Simulation summary

1. Al (space group Fm3̄m), Os_Al at the ISF on the (111) plane: r²SCAN (VASP) relaxation volume at a bulk-like site far from the fault plane -7.5 Å³
2. fcc Au, silicon at a substitutional site (SiAu): r2SCAN (remark: the same calculation in PBEsol missed its lab check) Ω_rel -2.2 Å³, biaxial strain coefficient of the formation energy, (111) plane, tensile strain positive 11 meV/%, dE_f/dε (uniaxial stress ∥ [100], tensile ε > 0) 1 meV/%